Simulation summary

When α-In2Se3-type In2Se2Te QL, atomic order Se-In-Te-In-Se (bottom first) (coherent polarization switching at fixed lattice, from fourfold-coordinated metal at the bottom and sixfold at the top, s = path length over all atoms) is calculated with r2SCAN+rVV10 (remark: not checked against measurements), the energy relative to the start at s = 0.29 Å is 1.9 meV per 5-atom cell, the energy relative to the start at s = 0.57 Å is 6.0 meV per 5-atom cell, the energy relative to the start at s = 0.87 Å is 9.6 meV per 5-atom cell, the energy relative to the start at s = 1.12 Å is 10.4 meV per 5-atom cell, the energy relative to the start at s = 1.46 Å is 5.1 meV per 5-atom cell and the energy relative to the start at s = 1.76 Å is -7.7 meV per 5-atom cell.